{"formula": "monoclinic Mn2SiGe", "sg": "P21", "xc": "PET-OMat-S (machine-learned potential)", "bulk modulus B [GPa]": 110}
{"formula": "cubic PdMg3 (111)", "sg": "Pm-3m", "case": "12.0 Å thick", "xc": "SevenNet-0 (machine-learned potential)", "surface energy [J/m^2]": 0.68}